DFT results

When NbRhCo4 (F-43m) is calculated with HSEsol, the electronic DOS in a window of about ±0.2 eV centered on the Fermi energy is 0.553 states/eV per atom, the spin polarisation near the Fermi level is -74.71 % and the maximum site-projected spin moment is 2.126 μB.
When α-magnesium chloride is calculated with PBEsol+D3(BJ) (remark: without LO-TO splitting), the highest Γ-point phonon frequency is 356 1/cm.
We ran rev-vdW-DF2 on NbZrGe2Sb2 (P4mm) and found that its volume per atom is 21 Å^3/atom.
When Sn2Cu (Fm-3m) is calculated with DFT (LDA), the volume per atom is 21 Å^3/atom.
When hafnium diphosphide (P4/nmm) is calculated with OFR2, the formation energy per atom is -1.0 eV atom⁻¹.
We ran DFT (r2SCAN) on ordered In0.6Ga0.4As0.4P0.6 (R3m) and found that its lowest optical phonon frequency at Γ (imaginary shown as negative) is 37.31 1/cm, its average lattice thermal conductivity at 300 K is 17.73 W/m-K, its 300 K lattice thermal conductivity (LTC) transverse to the c axis is 19.65 W/m-K and its isotopically pure lattice thermal conductivity κ_pure at 300 K, averaged over x, y and z is 17.87 W/m-K.
We ran PET-OMat-S (machine-learned potential) on PtRu2Hf3 (P4/mmm) (cell parameters taken from Hf3Ru2Ni) (remark: without LO-TO splitting) and found that its highest Γ-point phonon frequency is 200 1/cm.
We ran r2SCAN+SOC on Zr5MoSi4 (P4/m) and found that its volume per atom is 18 Å^3/atom.